Compound; System; Theory; Al-I distance (bond that the reaction forms) [Å]; Al-I Mayer bond order (bond that the reaction forms)
pre-reactive complex for gas-phase ligand exchange between SiH2I2 and Al(C2H5)3 to form SiH2ICH2CH3 and Al(C2H5)2I; singlet state; ωB97X-D3(BJ); 2.91; 0.30